| formula | symmetry | system | theory | remark | result |
|---|---|---|---|---|---|
| zinc-blende gallium arsenide | - | Sn-N pair (Sn_{Ga}–N_{As}), charge state -1 | DFT-r2SCAN | such values missed their lab check, which had only other elements; one k-point can split like atoms by about 0.3 eV | ΔEB(Ga 2p) relative to the perfect crystal (initial state, mean of 3 atoms 2.5 Å from the defect centre) -0.31 eV; ΔEB(Ga 2p) relative to the perfect crystal (initial state, mean of 2 atoms 5.6 Å from the defect centre) -0.30 eV |
| wurtzite gallium nitride | - | Sn-Ca pair (Sn_{Ga}–Ca_{Ga}), charge state 0 | DFT-r2SCAN | such values missed their lab check, which had only other elements | initial-state Ga 2p BE shift vs. pristine bulk (one atom, 4.0 Å from defect center) -0.12 eV; initial-state Ga 2p BE shift vs. pristine bulk (one atom, 4.1 Å from defect center) 0.15 eV; ΔEB(Ga 2p) relative to the perfect crystal (initial state, mean of 2 atoms 4.2 Å from the defect centre) -0.21 eV; ΔEB(Ga 2p) relative to the perfect crystal (initial state, mean of 2 atoms 4.6 Å from the defect centre) -0.21 eV |
| zinc-blende gallium phosphide | F-43m | O-N pair (O_{P}–N_{P}), charge state +1 | DFT-r2SCAN | such values missed their lab check, which had only other elements; one k-point can split like atoms by about 0.3 eV | initial-state Ga 2p BE shift vs. pristine bulk (one atom, 1.7 Å from defect center) 1.37 eV; ΔEB(Ga 2p) relative to the perfect crystal (initial state, mean of 2 atoms 2.8 Å from the defect centre) 0.80 eV; ΔEB(Ga 2p) relative to the perfect crystal (initial state, mean of 2 atoms 2.9 Å from the defect centre) 0.73 eV; initial-state P 2p BE shift vs. pristine bulk (one atom, 3.0 Å from defect center) 0.34 eV; initial-state P 2p BE shift vs. pristine bulk (one atom, 3.1 Å from defect center) 0.34 eV; initial-state P 2p BE shift vs. pristine bulk (one atom, 3.4 Å from defect center) 0.50 eV |